Computed values

Pd2SeS3 in P2_1, neutral V_Se, 24-atom cell
functional: HSE06
computed largest energy gap near the Fermi level: 0.778 eV
computed ε(lowest unoccupied) − ε(highest occupied): 0.778 eV

HfZr2SiC4 in P3m1
functional: PET-OMat-S (machine-learned potential)
formation energy: -0.13 eV per atom